Calculated properties

Formula & System & Functional & Remark & ¹¹⁵In C_Q [MHz] & η$_Q$ \\
\hline
amorphous InGaZnO$_4$ (a-InGaZnO$_4$) & In atom (neighbours O at 2.03, 2.13, 2.17 and 2.21 Å; H at 1.78 Å; nearest metal Zn at 3.01 Å; 1.78 Å from the defect) at an O vacancy holding one H (charge +1; as H on metal; the missing O was bonded to 3 In; nearest metals In at 2.0 Å, In at 2.1 Å, In at 2.3 Å, Zn at 3.1 Å and In at 3.1 Å) & HSE06 on r2SCAN geometries & such values missed their lab check, which had only other elements; a learned potential made the glass & 415 & 0.83 \\